crystal  case  theory  remark  soft-mode frequency along b [cm-1]  soft-mode frequency along c [cm-1]  soft-mode share of the ionic permittivity along b  soft-mode share of the ionic permittivity along c
(111)-stacked superlattice of perovskite-structured SrTiO3 and LaAlO3  2/2 period, free-standing, rhombohedral R3, a_pc ≤ b_pc ≤ c_pc  r2SCAN+rVV10  this method missed its lab check; functionals give different space groups; the cell is polar, so this may be a frozen ferroelectric's response; omits the quantum motion that keeps real SrTiO3 non-polar  43  43  0.11  0.11